{"compound": "hydroxylated monoclinic ZrO2(-111), with 4.5 bridging OH per nm²", "system": "reaction O-H* + MoCl5 → O-MoCl4* + HCl at a full inhibitor layer of acetylacetone (enol) (bound by Hacac + OH* → C5H7O2* + H2O; 3.0 per nm²), less one molecule per cell,, 1.33 nm² cell, gas at 10 Pa", "method": "transition-state theory on HSE06-D3(BJ)//r2SCAN+rVV10", "remark": "not checked against measurements; from a constrained structure, not a true saddle; the reference layer relaxed to a lower form; the top may be a constrained point on the way into the layer; with estimated vibrations", "log10 of the net rate per site in s⁻¹, ignoring competing reactions (250 °C)": 2.9, "log10 of the net rate per site in s⁻¹, ignoring competing reactions (400 °C)": 1.9, "log10 of the net rate per site in s⁻¹, ignoring competing reactions (550 °C)": 1.3}
{"compound": "bare Cu(100)", "system": "reaction HfCl4 → HfCl3* + Cl* at a full inhibitor layer of (dimethylamino)trimethylsilane (bound by SiMe3(NMe2) → SiC5H14N* + ½ H2; 2.0 per nm²), less one molecule per cell,, 1.01 nm² cell", "method": "r2SCAN+rVV10", "remark": "not checked against measurements", "transition-state energy (relative to the separated reactants) [eV]": -1.52, "activation barrier (from the adsorbed state) [eV]": 0.36, "shift of the transition-state energy by the inhibitor (inhibited less uninhibited surface, each at its best site) [eV]": -0.16, "reaction energy (from the separated reactants to the adsorbed products) [eV]": -1.56}
{"compound": "amorphous In-Ga oxide (In:Ga = 1:5)", "system": "Ga atom (bonded to 5 O; to 6 O without the defect; 2.49 Å from the defect) at an O vacancy (charge +2; the missing O was bonded to 1 In and 2 Ga; nearest metals Ga at 2.0 Å, In at 2.4 Å, Ga at 2.5 Å, Ga at 3.4 Å and Ga at 3.7 Å)", "method": "HSE06 on r2SCAN geometries", "remark": "such values missed their lab check; a learned potential made the glass; the structure isn't a minimum in HSE06; includes a lasting rearrangement of the glass", "quadrupole coupling C_Q of ⁷¹Ga [MHz]": 25.2}
{"compound": "isolated neutral Nb–Au diatomic system", "system": "lowest-energy electronic solution found, classical scattering integral over the repulsive part of the pair potential, Nb impact on Au at rest, energy as E_lab", "method": "scalar-relativistic r2SCAN", "remark": "not checked against measurements", "nuclear stopping cross section (at 147 eV) [eV Å²]": 330, "nuclear stopping cross section (at 442 eV) [eV Å²]": 655, "nuclear stopping cross section (at 1472 eV) [eV Å²]": 1290, "nuclear stopping cross section (at 4415 eV) [eV Å²]": 2150}